Simulation summary

r2SCAN+rVV10 gives Sc-doped polar orthorhombic HfO2 (Pca2₁) with Sc on 6.25% of cation sites and charge-compensating vacancies on 1.56% of O sites (polar-phase (111) in-plane lattice, ε_∥ = 0%, this phase in its lowest-energy epitaxial orientation, single quasirandom Hf30Sc2O63 supercell) a mean Bader charge on Sc atoms of 2.12 e, a mean Bader charge on Hf atoms of 2.73 e and a mean Bader charge on O atoms of -1.37 e.